compound	system	functional	remark	lowest principal static permittivity	middle principal static permittivity	highest principal static permittivity
perovskite BaTiO3 with 2 N for O and 1 O vacancy in 8 formula units	lowest arrangement found, stress-free, space group P1, pseudocubic axes a ≤ b ≤ c, single domain at 0 K and fixed strain	DFT (LDA)	the same calculation in r2SCAN+rVV10 missed its lab check; a very soft mode makes the permittivity uncertain along one axis; functionals disagree over twofold along one direction; the cell is polar, so this may be a frozen ferroelectric's response	45.7	83.6	830